Simulation summary

Ti5Nb in P6/mmm, hexagonal
functional: r2SCAN
remark: doubtful: the cell and its end members may not have kept one structure
mixing enthalpy (reference states: Ti and Nb, both in space group P6/mmm): 21.74 meV/atom